{"formula": "monoclinic hafnium dioxide", "sg": "#14", "case": "complex of a W atom occupying a Hf lattice site and a Hf vacancy defect, net spin 1 μB at charge +1 and 0 μB at charge 0, in a metastable form at charge 0", "xc": "HISS", "remark": "one charge is never the lowest (negative U); the host also self-traps holes; from an extrapolated curve; such barriers missed their lab check, and real ones can be far lower", "classical activation energy for hole capture at charge 0, from the CC diagram [eV]": 0.07}
{"formula": "metallic rhodium", "sg": "#225", "case": "(111) cleavage through a layer of substitutional Ni on Rh sites, 4.0 Ni per nm² or 1 per 4 primitive cells of the plane, neutral cell, cut between atomic planes 2.19 Å apart", "xc": "DFT-r2SCAN", "remark": "r2SCAN probably overstates the clean faces' magnetism", "unrelaxed W_sep at large separation [J/m²]": 4.495}